First-principles data

LiGeBiSe3 in #156, P3m1 order with 50% unlike pairs | r2SCAN+rVV10+SOC (remark: doubtful: it includes the strain energy of another functional's geometry) | energy relative to the P3m1 order with 33% unlike pairs -0.149 meV/atom
FeCoRuGe in #160 | DFT-r2SCAN (remark: doubtful) | energy relative to the P3m1 order with 33% unlike pairs 6.099 meV/atom